DFT results

1. orthorhombic ZrSi2(001) on top of hexagonal SrAg5(10-10): r²SCAN+rVV10 work of separation W_sep 1.76 J/m², minimum distance across the interface d_min 2.41 Å, contact potential difference (CPD) 0.116 eV
2. trigonal SrMg2Bi2(0001) on top of cubic AlAs(110): r²SCAN+rVV10 work of separation W_sep 0.749 J/m², minimum distance across the interface d_min 2.54 Å, dipole-induced potential shift at the interface -1.07 eV
3. Pnma Pt3Ge2(100) on P42/nmc Nb4O5(100): r²SCAN+rVV10 work of separation W_sep 3.52 J/m², minimum distance across the interface d_min 2.15 Å, contact potential difference (CPD) 0.993 eV
4. I41/amd Sn(100) on I4/mmm Pt2Si(112), fit 3: r²SCAN+rVV10 work of separation W_sep 1.82 J/m², minimum distance across the interface d_min 2.76 Å, contact potential difference (CPD) -1.31 eV
5. P-421c Pd4S(110) on P63/mcm Ti5Si3(10-11), fit 3: r²SCAN+rVV10 work of separation W_sep 4.60 J/m², minimum distance across the interface d_min 2.33 Å, contact potential difference (CPD) 1.33 eV
6. R-3m Sb(0001) on Fm-3m MgO(100): r²SCAN+rVV10 (remark: this method failed a lab check: work of separation) work of separation W_sep 0.323 J/m²
7. rhombohedral Al4C3(0001) on top of cubic BP(111)B: r²SCAN+rVV10 work of separation W_sep 2.10 J/m², minimum distance across the interface d_min 1.62 Å, dipole-induced potential shift at the interface -3.06 eV
8. cubic Cr3Si(100) on top of cubic ScNi2(100): r²SCAN+rVV10 work of separation W_sep 4.24 J/m², minimum distance across the interface d_min 2.22 Å, contact potential difference (CPD) -0.276 eV